compound, symmetry, case, method, remark, out-of-plane hole mobility at room temperature (normal to the strain plane) [cm2/V·s]
BSe, R-3m, +2% (0001) biaxial strain, PBEsol on HSE06 bands+SOC, doubtful, 626.0